DFT results

InGaZnO4 (amorphous, low density, 4.75 g/cm³), O atom (bonded to 2 In, 1 Ga and 1 Zn; 2.73 Å from the defect) at an O vacancy holding one H (charge +1; as H on metal; the missing O was bonded to 1 In, 1 Ga and 2 Zn; nearest metals Zn at 1.7 Å, Zn at 1.9 Å, Ga at 2.2 Å, In at 2.5 Å and Zn at 3.1 Å) / r²SCAN (remark: not checked against measurements; a learned potential made the glass; without the cell's charged background, about 0.2 eV higher per unit of positive charge; with the core hole its sign may differ) / initial-state oxygen 1s core-electron binding energy minus its mean value in the film without defects -0.15 eV / initial-state contribution to the O 1s binding energy shift, referenced to the same atom with no defect present -0.05 eV
lone vanadium atom on a free-standing one-layer 1T-ZrS2 membrane with one missing S atom in the top face, at the saddle point for penetration through the sheet / r2SCAN+rVV10 / z (mid-plane of the sheet = 0) 0.04 Å / QTAIM charge of V 1.09 e / atomic moment of vanadium by Hirshfeld analysis 2.16 Bohr magnetons / net magnetic moment (spin) 3 Bohr magnetons / nearest-neighbor V–S distance 2.37 Å / nearest-neighbor V–Zr distance 2.79 Å
fluorinated anatase TiO2(101), with 5.2 terminal F and 5.2 bridging F per nm², surface Ti atom (bonded to 5 O and F; 2.8 Å below the surface's top heavy atom; one of 6 alike) / PBEsol ΔSCF on r2SCAN+rVV10 geometries (remark: its lab check passed, but had no case like this; its calibration, in a metal, may not carry over; functionals disagree widely; less sure for a transition metal in a compound) / Ti 2p3/2 core-electron binding energy (CEBE) relative to vacuum after calibration to a single measured line 464.78 eV
Rh(CO) adsorbed on Rh(111) / rev-vdW-DF2 (remark: this method missed its lab check) / E_form using solid Rh and CH4, H2O and H2 gases as references 2.05 eV
zinc-blende SiGe, palladium-for-silicon substitution (Pd(Si)), ordered-alloy cell, N↑ − N↓ equivalent to 0 μB with defect charge 0 and 1 μB with defect charge -1 / DD-r2SCAN (remark: the same atoms are lower as another defect; the spin is unsure) / mass-weighted structural difference ΔQ = (Σ m_i ΔR_i²)^½ between charge states 0 and -1 4.78 amu^½ Å / maximum atomic displacement between charge states 0 and -1 0.20 Å
gaseous As(NH2)3⁺, doublet, cation of: triaminoarsine / ωB97X-D3(BJ) / zero-point energy correction 2.154 eV
Pt5HgP [P4/mmm], structure optimized with r2SCAN / HSE / resistivity–mean free path product for transport along a, constant-λ approximation 15.7 ×10⁻¹⁶ Ω m² / (ρ₀λ)_c, constant mean free path 19.0 ×10⁻¹⁶ Ω m² / resistivity times electron mean free path (same λ for all states, from the directional mean of the conductivity) 16.7 ×10⁻¹⁶ Ω m²
near-interface O dangling bond back-bonded to two Al for amorphous Al2O3 on monolayer WSe2, 1.3 Å deep in a-Al2O3, measured from interface 1 / TASK (remark: one site in one model; shallow levels aren't counted; a metastable neutral radical may be missing) / q (stable for all E_F in the 1L-WSe2 gap) -1 e